Calculated properties

We ran r²SCAN on Nb29Se6S4 [C2/m] and found that its energy of formation is -0.52 eV/atom.
We ran r²SCAN on In2 Mo3 Nb3 O12 [Pmm2, No. 25] and found that its energy of formation is -2.15 eV/atom.
When Nb2Se3S3 [P-1] is calculated with r²SCAN, the energy of formation is -0.80 eV/atom.
We ran r²SCAN on Pd5 Si2 [C2/c, No. 15] and found that its energy of formation is -0.60 eV/atom.
When NiTc2O8 [P213] is calculated with r2SCAN+U, the energy of formation is -1.54 eV/atom.
We ran r2SCAN0 on Li1 O32 Sr15 [C2, No. 5] and found that its energy of formation is -1.97 eV/atom.
We ran r²SCAN on Na1 Np1 O4 [Cmmm, No. 65] and found that its energy of formation is -2.54 eV/atom.
When As4 Ga2 Sn1 Zn1 [I-4, No. 82] is calculated with r2SCAN+rVV10, the energy of formation is -0.34 eV/atom.
We ran r²SCAN on Ca1 Hf1 La2 O6 [P2_1/c, No. 14] and found that its energy of formation is -3.71 eV/atom.
When Be1 O2 Zn1 [I-42d, No. 122] is calculated with r²SCAN, the energy of formation is -2.26 eV/atom.
When Ga1 Rh3 Sb1 [P4/nmm, No. 129] is calculated with r²SCAN, the energy of formation is -0.51 eV/atom.
When VW2Mo2 [I4/mmm] is calculated with r²SCAN, the energy of formation is -0.09 eV/atom.